First-principles data

| crystal | symmetry | functional | ρ × λ (worst axis) [×10⁻¹⁶ Ω m²] |
|---|---|---|---|
| TaNb12Bi3 | Pmmm | r2SCAN meta-GGA | 34.5 |
| Au3Pd2Sn2 | C2/m, monoclinic | r2SCAN meta-GGA | 17.6 |